* GaZn$_2$AgSe$_4$ [Pm], lead on the gallium site (PbGa), substituted fraction x = 1/4: r²SCAN+rVV10 (remark: doubtful: it includes the strain energy of another functional's geometry) ΔE$_{sub}$ 0.95 eV
* ZnPdYGe$_2$ [I$\bar{4}$m2], lithium on the palladium site (LiPd), substituted fraction x = 1/5: PET-MAD-S 1.6 (machine-learned potential) ΔE$_{sub}$ 0.36 eV